Simulation summary

DD-RSH-CAM predicts that a vanadium-for-Ga substitution in cubic Ga3AlP4 (P-43m) (ordered alloy) has a r_min(V–P), charge state q = 0 of 2.39 Å, an off-center displacement of V (charge state 0) of 0.01 Å, a r_min(V–P), charge state q = -1 of 2.43 Å and an off-center displacement of V (charge state -1) of 0.15 Å.